First-principles data

With PBEsol, we obtain for Zr_Y in F6 Lu1 Y1 (P2/m) (substitution level 1/4) a length of lattice vector a of 4.253 Å, a unit cell dimension b of 3.855 Å, a lattice parameter c of 6.648 Å, a ⟨dNN⟩ (dopant site, 8-fold coordination) of 2.217 Å and a relative variation of the volume per atom of -1.097 %.
With PET-OMat-S (machine-learned potential), we obtain for As1 In5 P2 Sb2 (Cm) a bulk modulus B of 46 GPa.
Calculations on a free-standing 2D crystal of Br1 Cl1 N2 Zr2 with HSEsol (remark: doubtful) yield a CBM depth below vacuum of 4.64 eV.
Calculations on Cl2 H1 In1 (P4/mmm) with PBE yield a length of lattice vector a of 5.138 Å, a lattice parameter c of 3.773 Å, a density of 3.113 g/cm^3, an average distance from each atom to its closest neighbor of 2.228 Å and a Cl–neighbour distance averaged over the 2 closest atoms of 2.569 Å.
With PET-OMAD-S (machine-learned potential), we obtain for neutral V_Se in Pb4 S2 Se1 Te1 (P-1) (32-atom host supercell, chemical potentials taken from the elemental phases) a formation energy E_f of 2.25 eV.
Calculations on Hg1 Te4 Zn3 (Amm2) with PBE yield a calculated width of the largest electronic gap close to EF of 0.585 eV and a calculated ε(lowest unoccupied) − ε(highest occupied) of 0.585 eV.
Experiment gives bulk MgSiO3 (enstatite, Pbca) a band gap of 8.8 eV (300 K, normal-incidence specular reflectance). With LDA, we obtain for the (11-20) surface of MgSiO3 (R3c) (4.9 Å film) a calculated band gap of 3.12 eV.
With MACE-MPA-0 (machine-learned potential), we obtain for the (10-10) surface plane of yuanjiangite (AuSn) (15.3 Å thick film) a specific surface energy of 0.49 J/m².